substitutional N at the O site in amorphous InGaZnO4, charge -1, as a nitride ion, with N bonded to Ga at 1.88 Å, Zn at 2.02 Å, Zn at 2.03 Å, In at 2.13 Å | r2SCAN meta-GGA (remark: a learned potential made the glass) | highest defect-mode frequency in the harmonic, fixed-host approximation: 652 cm-1 | q_Bader of that N: -1.57 e